Simulation summary

## Y₄O₄Se₃ [Amm2]
r²SCAN results
per-atom electron population of the occupied Y(4d) states: 1.3
occupied Y 4d band centre relative to the VBM: -3.84 eV
per-atom electron population of the occupied O(2p) states: 4.9
occupied O 2p band centre relative to the VBM: -3.69 eV
per-atom electron population of the occupied Se(4p) states: 4.5
occupied Se 4p band centre relative to the VBM: -2.61 eV

## Rb₃Ce₂NpS₆ [C2/m]
r2SCAN+rVV10 results
per-atom electron population of the occupied Np(5f) states: 4.2
occupied Np 5f band centre relative to the VBM: -0.78 eV
per-atom electron population of the occupied S(3p) states: 4.8
occupied S 3p band centre relative to the VBM: -3.14 eV

## ErPtSn [P-62m]
r²SCAN results
per-atom electron population of the occupied Er(5d) states: 2.1
centre of gravity of the occupied Er 5d states with respect to the Fermi energy: -2.95 eV
per-atom electron population of the occupied Pt(5d) states: 9.0
centre of gravity of the occupied Pt 5d states with respect to the Fermi energy: -3.82 eV
per-atom electron population of the occupied Sn(5s) states: 1.3
centre of gravity of the occupied Sn 5s states with respect to the Fermi energy: -8.14 eV

## Ti₃Co₅B₂ [P4/mbm]
r²SCAN results
per-atom electron population of the occupied Ti(3d) states: 2.9
centre of gravity of the occupied Ti 3d states with respect to the Fermi energy: -2.50 eV
per-atom electron population of the occupied Co(3d) states: 7.8
centre of gravity of the occupied Co 3d states with respect to the Fermi energy: -2.62 eV
per-atom electron population of the occupied B(2p) states: 2.8
centre of gravity of the occupied B 2p states with respect to the Fermi energy: -4.55 eV